DFT results

| Crystal | Space group | Method | Remark | Result |
|---|---|---|---|---|
| MnCo3Ni4Si4 | P63/mmc | DFT (r2SCAN) | - | largest local moment 2.85 Bohr magnetons; μ_0M_s 0.00 T; abs((N_↑ − N_↓)/(N_↑ + N_↓)) at EF 0.00 %; energy gain of the FM state over the most stable alternative spin configuration -104 meV per magnetic atom |
| MgFeGa | Pmma | DFT (r2SCAN) | - | largest local moment 2.60 Bohr magnetons; μ_0M_s 0.00 T; abs((N_↑ − N_↓)/(N_↑ + N_↓)) at EF 0.00 %; energy gain of the FM state over the most stable alternative spin configuration -83 meV per magnetic atom |
| ZnRuF7 | P-3 | r2SCAN+rVV10 | - | largest local moment 1.53 Bohr magnetons; μ_0M_s 0.00 T; energy gain of the FM state over the most stable alternative spin configuration -2 meV per magnetic atom |
| Pd2CoIn | I4/mmm | DFT (PBEsol) | - | largest local moment 1.81 Bohr magnetons; μ_0M_s 0.00 T; abs((N_↑ − N_↓)/(N_↑ + N_↓)) at EF 0.00 %; energy gain of the FM state over the most stable alternative spin configuration -8 meV per magnetic atom |
| Tc2Be17 | R-3m | DFT (r2SCAN) | - | largest local moment 0.31 Bohr magnetons; μ_0M_s 0.06 T; abs((N_↑ − N_↓)/(N_↑ + N_↓)) at EF 29 %; energy gain of the FM state over the most stable alternative spin configuration 7 meV per magnetic atom |
| BaMnSc2S5 | Pnnm | r2SCAN+U+rVV10 | - | largest local moment 4.28 Bohr magnetons; μ_0M_s 0.00 T; energy gain of the FM state over the most stable alternative spin configuration -28 meV per magnetic atom |
| V3MnC2 | Pc | DFT (r2SCAN) | - | largest local moment 2.41 Bohr magnetons; μ_0M_s 0.34 T; abs((N_↑ − N_↓)/(N_↑ + N_↓)) at EF 21 %; energy gain of the FM state over the most stable alternative spin configuration 5 meV per magnetic atom |
| LaCo2F7 | Cm | r2SCAN+U | the magnetic order is undecided | largest local moment 2.64 Bohr magnetons; μ_0M_s 0.57 T; energy gain of the FM state over the most stable alternative spin configuration 0.0 meV per magnetic atom |
| ZnFe2F8 | P-4 | r2SCAN+U | - | largest local moment 4.07 Bohr magnetons; μ_0M_s 0.00 T; energy gain of the FM state over the most stable alternative spin configuration -72 meV per magnetic atom |
| K2NaCr3H12 | C2/c | r2SCANh | - | largest local moment 2.14 Bohr magnetons; μ_0M_s 0.00 T; energy gain of the FM state over the most stable alternative spin configuration -88 meV per magnetic atom |
| Fe2Ru2CuGa7 | C2 | DFT (r2SCAN) | - | largest local moment 2.22 Bohr magnetons; μ_0M_s 0.00 T; abs((N_↑ − N_↓)/(N_↑ + N_↓)) at EF 0.00 %; energy gain of the FM state over the most stable alternative spin configuration -62 meV per magnetic atom |
| Ti11CrGa6 | P-31m | DFT (r2SCAN) | the magnetic order is undecided | largest local moment 1.71 Bohr magnetons |
| NiSe | C2/m | r2SCAN+rVV10 | - | largest local moment 0.72 Bohr magnetons; μ_0M_s 0.00 T; abs((N_↑ − N_↓)/(N_↑ + N_↓)) at EF 0.00 %; energy gain of the FM state over the most stable alternative spin configuration -9.2 meV per magnetic atom |
| MoMn2C2 | Cmcm | DFT (r2SCAN) | - | largest local moment 2.92 Bohr magnetons; μ_0M_s 0.00 T; abs((N_↑ − N_↓)/(N_↑ + N_↓)) at EF 0.00 %; energy gain of the FM state over the most stable alternative spin configuration -36 meV per magnetic atom |
| PdZrF8 | P4/mmm | r2SCAN+rVV10 | the magnetic order is undecided | largest local moment 1.13 Bohr magnetons; μ_0M_s 0.18 T; abs((N_↑ − N_↓)/(N_↑ + N_↓)) at EF 100 %; energy gain of the FM state over the most stable alternative spin configuration 0.0 meV per magnetic atom |
| K5Ti3F14 | P4/mnc | r2SCAN+U | the magnetic order is undecided | largest local moment 0.72 Bohr magnetons; μ_0M_s 0.10 T; energy gain of the FM state over the most stable alternative spin configuration 0.0 meV per magnetic atom |